Calculations on a neutral N interstitial in RuPdSi4 (R-3m) (24-atom cell) with PBEsol yield a density of electronic states g(E) within roughly 0.4 eV on either side of the Fermi level of 0.299 states/eV per atom. Calculations on BaSrCaAg3O6 (Cm, #8) with SevenNet-l3i5 (machine-learned potential) yield a ΔEf of -1.43 eV/atom. With WC, we obtain for the (11-20) Na2CdSTe surface (P3m1, #156) (11.4 Å film) a computed direct band gap of 1.603 eV. With r²SCAN, we obtain for the (010) surface of Sc5HfN6 (C2/m) (14.2 Å film) a density of electronic states g(E) within roughly 0.2 eV on either side of the Fermi level of 0.184 states/eV per atom. Calculations on Fe_Nb in fergusonite LaNbO4 (C2/c, #15) (1 in 4) with HSE06 yield a computed occupied-unoccupied gap of 2.275 eV, a net magnetic moment of the simulation cell (spin only) of 3 Bohr magnetons and a largest on-site spin moment of 2.426 Bohr magnetons. Calculations on Ga_Al (next to 6 Al, 4 Ni and 4 Ru) in RuRhNiAl3 intermetallic (P4mm, #99) (1 in 12) with PBEsol yield an energy of substitution of 0.57 eV. Calculations on Ti2Pd3In intermetallic (P-3m1, #164) with BEEF-vdW yield a density of electronic states g(E) within roughly 0.4 eV on either side of the Fermi level of 1.046 states/eV per atom. With OFR2, we obtain for a neutral Si-on-Nb antisite in NbNiSi2 (P4/nmm) (32-atom cell) a density of electronic states g(E) within roughly 0.4 eV on either side of the Fermi level of 0.539 states/eV per atom, an electron spin polarization in an energy window around EF of -8.91 % and a largest on-site spin moment of 0.263 Bohr magnetons. Calculations on V_Rh⁰ in RuRhPt6 intermetallic (P4/mmm, #123) (32-atom cell, from the pure elements) with HSE06 (remark: doubtful: it includes the strain energy of another functional's geometry) yield a formation energy of 0.69 eV. With r²SCAN, we obtain for Ni3Cu4 (R3m) a unit-cell parameter a of 2.492 Å and a lattice parameter c of 42.96 Å. With PBEsol, we obtain for In_Si in D03 Fe3Si (1 in 8) a density of electronic states g(E) within roughly 0.4 eV on either side of the Fermi level of 0.924 states/eV per atom, an electron spin polarization in an energy window around EF of 9.42 % and a largest on-site spin moment of 2.547 Bohr magnetons. Calculations on the (101) facet of magnesium zirconium nitride (MgZrN2) (I4_1/amd, #141) (4.0 Å film) with HISS yield a computed band gap Eg of 3.34 eV. Calculations on V_Sr⁰ in BaSrSiO4 (P2_1/m, #11) (28-atom cell) with HSE06 yield a computed largest energy gap near the Fermi level of 4.579 eV, a computed occupied-unoccupied gap of 0.000 eV, a net magnetic moment of the simulation cell (spin only) of 2 Bohr magnetons and a largest on-site spin moment of 0.624 Bohr magnetons. Calculations on MoWPt4 intermetallic (C2/m, #12) with LAK yield a density of electronic states g(E) within roughly 0.4 eV on either side of the Fermi level of 0.515 states/eV per atom. With PBEsol, we obtain for Pb_In (site 4 of 4) in In7As5Sb2 (I-4m2, #119) (1 in 14) an energy of substitution of 1.07 eV. Calculations on the (110) surface of GaAlSb2 (Pca21) (10.6 Å film) with PBEsol yield an electron affinity of 4.25 eV. Calculations on the (110) facet of indium sulfide (In5S7) (C2/m, #12) (3.6 Å film) with PBEsol yield a vacuum work function of 4.96 eV. With vdW-DF-cx, we obtain for the (110) surface of CaYIr (F-43m) (7.1 Å film) a VBM depth below vacuum of 2.44 eV. Calculations on a neutral P vacancy in BaRuRhP2 (I-4m2) (25-atom cell, from the pure elements) with r²SCAN yield a formation energy of 3.58 eV. With HSE06, we obtain for the (110) surface of SrH4N2 (I41/amd) (7.7 Å film) an electron affinity of 1.45 eV. Calculations on rubidium barium bromide (RbBaBr3) (Pmmn, #59) with PBEsol yield an electron effective mass m* of 0.37 m_e. Calculations on the (001) Sc5CN4 surface (I4/m, #87) (4.5 Å film) with r²SCAN yield a density of electronic states g(E) within roughly 0.2 eV on either side of the Fermi level of 0.421 states/eV per atom. With r²SCAN, we obtain for Ag2Cu3Al (P2/m) a unit-cell parameter a of 4.509 Å, a lattice parameter b of 2.807 Å, a lattice parameter c of 6.690 Å, a density ρ of 8.611 g/cc, an average nearest-neighbor distance ⟨dNN⟩ of 2.570 Å and a lattice parameter β (conventional cell) of 99.28 °. Calculations on the (100) facet of mercury thallium sulfide (HgTl4S2) (P-1, #2) (11.6 Å film) with HSE06 yield an electron affinity of 2.88 eV.